According to DFT-r2SCAN, the (100) surface of UFeSi (space group Pnma) (Si termination above Fe) has an on-site magnetic moment μ of the outermost Fe atoms of 0.73 μB and an on-site magnetic moment μ of the outermost U atoms of 2.38 μB.
According to DFT-r2SCAN, the (01-1) surface of KGdMo2O8 (space group P-1) (ending in O over O and 2 O, from the bulk band edges) has an ionisation energy of 7.92 eV.
At the r2SCAN+rVV10 level, an excess electron self-trapped as a small polaron in Y2MgSe4 (space group Fd-3m) (remark: no self-trapped carrier was found) shows an energy gain of the trapped state over the delocalized state of 0.00 eV.
At the DFT-r2SCAN level, the (010) surface of YNiGe3 (space group Cmmm) (2 Ge termination above Ni) shows a mean in-plane tensile surface stress of 2.1 N/m.
At the r2SCAN+U level, a random solid solution of GdV0.25Fe0.75O3 (space group Pnma) shows an enthalpy of formation of -2.92 eV per atom.
At the DFT-HSE06 level, the (103) surface of BaSr2O3 (space group Immm) (BaSr2O3 termination above BaSr2O3, from the bulk band edges) shows an EA of 0.12 eV.
At the DFT-r2SCAN level, the (110) surface of SrCaMo2O8 (space group I-4m2) (2 O termination above CaMo, from the bulk band edges) shows an ionisation energy of 8.43 eV.
At the DFT-HSE06 level, the (010) surface of RhSnS (space group P21/c) (SnS termination above Rh, from the bulk band edges) shows an EA of 4.54 eV.